Computed values

At the DFT (r2SCAN) level, Hf2Ni2Bi (space group P4/mbm) (remark: metallic, and in good metals electrons carry most of the heat) shows a K/G of 2.38, a compressional wave velocity of 4.09 km/s, a transverse acoustic velocity of 2.12 km/s, an average speed of sound of 2.37 km/s, a Debye temperature T_D of 272 K and a minimum lattice thermal conductivity κ_min of 0.69 W m⁻¹ K⁻¹. At the DFT (r2SCAN) level, trigonal YPdPtIn (space group P-3m1, trigonal) (remark: metallic, and in good metals electrons carry most of the heat) shows a K/G of 3.20, a compressional wave velocity of 4.04 km/s, a transverse acoustic velocity of 1.90 km/s, an average speed of sound of 2.13 km/s, a Debye temperature T_D of 233 K and a minimum lattice thermal conductivity κ_min of 0.59 W m⁻¹ K⁻¹. According to DFT (r2SCAN), rhombohedral Sc8Ge3SiTe4 (space group R-3m, rhombohedral) (remark: metallic, and in good metals electrons carry most of the heat) has a K/G of 1.60, a compressional wave velocity of 5.15 km/s, a transverse acoustic velocity of 3.00 km/s, an average speed of sound of 3.33 km/s, a Debye temperature T_D of 347 K and a minimum lattice thermal conductivity κ_min of 0.76 W m⁻¹ K⁻¹. At the DFT (r2SCAN) level, CaAlF6 (space group Fm-3m) (remark: metallic, and in good metals electrons carry most of the heat) shows a K/G of 3.32, a compressional wave velocity of 6.18 km/s, a transverse acoustic velocity of 2.87 km/s, an average speed of sound of 3.23 km/s, a Debye temperature T_D of 378 K and a minimum lattice thermal conductivity κ_min of 1.0 W m⁻¹ K⁻¹.